Calculated properties

TiNi₂Cu [Pmmn], (011) top surface, current along [100], single crystal with fully diffuse surfaces, with the a axis shorter than b by r2SCAN + a Boltzmann size-effect model (remark: not checked against measurements; its bulk resistivity comes from a calculation that missed its lab check) -> electrical resistivity as a 5 nm thin film at 295 K 18.2 μΩ-cm, electrical resistivity as a 10 nm thin film at 295 K 14.3 μΩ-cm, electrical resistivity as a 20 nm thin film at 295 K 12.2 μΩ-cm
gaseous BF2Cl, name: chlorodifluoroborane by ωB97M-V//ωB97X-D3(BJ) (remark: not checked against measurements; the ion is at best metastable) -> electron affinity (adiabatic) -0.25 eV, vertical detachment energy of the anion 1.43 eV
amorphous In-Ga-Zn-O (In:Ga:Zn = 1:1:2), O atom (neighbours Zn at 1.90 Å (which has 3 O), Zn at 1.98 Å (4 O), Zn at 2.00 Å (4 O), In at 2.24 Å (6 O); 2.55 Å from the defect) at an O vacancy (charge +2; the missing O was bonded to 2 In and 2 Zn; nearest metals Zn at 2.1 Å, In at 2.1 Å, In at 2.5 Å, Zn at 2.7 Å and Zn at 3.3 Å) by HSE06 ΔSCF on r2SCAN geometries (remark: not checked against measurements; a learned potential made the glass; without the cell's charged background, about 0.2 eV higher per unit of positive charge) -> ΔE_B(O 1s) with respect to the pristine-film O average 0.32 eV
Si₂H₆ on clean monoclinic ZrO₂(-111), coverage 0.75 per nm², reacted: split into SiH3 (on O) and SiH3 (on Zr), 1 Si-Si bond opened by rev-vdW-DF2//r2SCAN+rVV10 (remark: not checked against measurements; other products may be lower) -> energy change on reactive adsorption of the gas-phase molecule (negative if exothermic) -1.13 eV
clean α-Al₂O₃(0001), C atom (in C6H18N3Zr; bonded to 3 H and N; C-N 1.47 Å; one of 5 alike) of reacted ZrCp(NMe2)3 (split into C6H18N3Zr (on Al and O) and C5H5 (on Al)), coverage 0.73 per nm² by r2SCAN on r2SCAN+rVV10 geometries (remark: other products may be lower) -> ground-state partial charge on C from Bader analysis 0.32 e, net Bader charge of the core-ionized carbon atom, core-hole charge included -0.79 e, ΔN_Bader of the adsorbate (core-hole state minus ground state, overestimates charge transfer) 0.13, range (max − min) of C 1s shifts over like atoms in the initial-state approximation 0.50 eV
Cu [Fm-3m], free-standing (100) nanofilm (thickness 0.54 nm), 3 atomic layers by r2SCAN (remark: not checked against measurements) -> energy per atom relative to the bulk crystal at 0 K 0.457 eV atom⁻¹, (E − E_bulk)/A at 0 K (A the nominal surface area) 1.72 J/m²
an isolated pair of neutral Ru and Bi atoms, lowest electronic state found, relative to the separate atoms by scalar-relativistic PBE0 (remark: not checked against measurements; lacks spin-orbit coupling, which matters here) -> pair potential V(r) at r = 1.2 Å 133.3 eV, pair potential V(r) at r = 1.3 Å 88.01 eV, pair potential V(r) at r = 1.4 Å 57.53 eV, pair potential V(r) at r = 1.5 Å 36.97 eV, pair potential V(r) at r = 1.6 Å 23.37 eV, pair potential V(r) at r = 1.8 Å 8.224 eV
aqueous cleavage of the Si-O bond of Si(OH)-O at a corner of the prism Si6O9, on the edge between its two triangles, whose other corners bear H (a cluster model of SiO2) by HF with H3O⁺, 3 further explicit waters, etchant at 1 mol/L, its parts already together, an alternative to the lowest path found, associative path by LC-ωPBE-D3(BJ)/SMD//B3LYP-D4 (remark: this method missed its lab check) -> effective activation Gibbs energy at 25 °C (maximum rise above the lowest preceding minimum, reactants included) 73.8 kJ mol⁻¹
reaction Mo(PhEt)* → Mo(cyclo[C(CHCH3)CHCHCHCHCH])* + H* on Mo(111), PhEt: ethylbenzene by harmonic transition-state theory on r2SCAN+rVV10//rev-vdW-DF2 (remark: the same calculation in rev-vdW-DF2 missed its lab check on barriers) -> log10 of the rate constant of the forward reaction in s⁻¹ at 200 °C 9.3, log10 of the rate constant of the forward reaction in s⁻¹ at 300 °C 9.7, log10 of the rate constant of the forward reaction in s⁻¹ at 400 °C 10.1, log10 k_b (s⁻¹ per site, unit coverages) at 300 °C 6.5
alpha-quartz SiO₂, pair made of a F-for-O substitution and a vacancy on the Si sublattice (F_O–V_Si), charge 0, C1 symmetry by PBEsol at r2SCAN's lattice -> F-Si bond distance at the defect site 1.578 Å, bond length r(O–O) in the defect center 1.445 Å
second transition state in the aqueous cleavage of the Ti-N bond of Ti(OOH)(OH)2-NHTi(OH)3 (a cluster model of titanium nitride in peroxide) by H2O2 (keeping its O-O bond), 3 further explicit waters, etchant at 1 mol/L, a path on which the metal first binds the new group; at this point: Ti-N breaks by B3LYP-D4/C-PCM -> length of the Ti–N bond to the leaving group 3.036 Å, absolute value of the imaginary frequency 80 1/cm
amorphous InGaZnO4 (cooled at 3 K/ps), Ga atom (bonded to 5 O; 3.72 Å from the defect) at interstitial H (charge +1; as a hydroxyl; nearest metals Zn at 2.4 Å, Zn at 2.4 Å, In at 2.5 Å, Ga at 2.6 Å and Ga at 2.9 Å) by r2SCAN (remark: such values missed their lab check; a learned potential made the glass; includes a lasting rearrangement of the glass) -> nuclear quadrupole coupling constant C_Q of ⁷¹Ga -7.4 MHz, EFG asymmetry parameter η 0.62